Computed values

formula & case & functional & mean bond length from Pt to the ligand's O [Å] & mean bond length from Pt to hydroxide [Å] & mean bond length from Pt to water [Å] & number of hydrogen bonds donated to the outer waters & number of hydrogen bonds accepted from the outer waters \\
\hline
[Pt(NO$_{3}$)(OH)$_{3}$(H$_{2}$O)$_{2}$] in water & octahedral, singlet, ligand bound by 1 O; ligand, in any protonation state: nitrate & B3LYP-D4/C-PCM with 12 explicit outer waters & 2.081 & 1.981 & 2.056 & 6 & 7 \\